Crystal  Space group  System  Method  Result
O3 Pb1 Ti1  Amm2  biaxial ε_∥ = -1%, (001) plane  PBE+SOC  calculated direct band gap 2.550 eV
Al2 Mg1 O6 Zr1  P4/mmm  -  DFT (PBEsol)  density ρ 4.639 g cm⁻³; average nearest-neighbor distance ⟨d_NN⟩ 1.952 Å; lattice parameter a 3.601 Å; unit cell dimension c 7.328 Å; mean bond length between the Mg site and its 12 nearest neighbours 2.656 Å